With BEEF-vdW, we obtain for a thin film exposing the (100) face of Ni5Pd7 (approximately 11 Å thick) a net moment of 0.49 μB/atom.
With DFT-PBEsol, we obtain for a (100) slab of Cr2ScYO8 (I-4m2) (3.5 Å slab) a net moment of 0.17 μB/atom.
Calculations on a thin film exposing the (010) face of RhMo2Ta3 (parent-cubic {110} orientation, thickness of about 13 Å, with replacement of the outermost molybdenum by chromium) with DFT-PBEsol yield a net moment of 0.18 μB/atom.
With DFT-r2SCAN, we obtain for a sheet of MoSn4S10 (C2/m) (1 layer) a net moment of 0.13 μB/atom.
With DFT-PBEsol, we obtain for a (110) slab of CoRhMnTi (F-43m) (4.2 Å slab) a net moment of 1.02 μB/atom.
Calculations on Pt3PdCoFe5 (Pmm2) with r²SCAN+rVV10 yield a net moment of 1.91 μB/atom.
Calculations on a (100) slab of NiFeCaSi2 (I-4m2) (9.7 Å slab) with DFT-r2SCAN (remark: doubtful) yield a net moment of 0.29 μB/atom.
Calculations on CoTeBr (Pmmn) with r²SCAN+rVV10 yield a net moment of 0.04 μB/atom.
Calculations on a (101) slab of U2N2Te (I4/mmm) (11.0 Å slab) with mBEEF yield a net moment of 0.80 μB/atom.
Calculations on a (001) slab of Ni8PtCo2 (C2/m) (10.7 Å slab) with vdW-DF-C09 yield a net moment of 0.83 μB/atom.
With DFT-PBEsol, we obtain for a (001) slab of Pt6MnTi5 (Immm) (17.6 Å slab) a net moment of 0.17 μB/atom.
Calculations on a (101) slab of Co2RhSc3 (P4/mmm) (11.8 Å slab) with DFT-r2SCAN yield a net moment of 0.19 μB/atom.
Calculations on FeMnCaGe2 (I-4m2) with DFT-HSE06 yield a net moment of 1.27 μB/atom.
With DFT-HSE06, we obtain for Cu2PdCo4Ni (P4/mmm) a net moment of 1.11 μB/atom.
With DFT-PBEsol, we obtain for RbMn3Cr2S8 (C2/m) a net moment of 0.91 μB/atom.
With rVV10, we obtain for a two-dimensional structure of V2NiF12 (P-1) (layer count 1) a net moment of 0.13 μB/atom.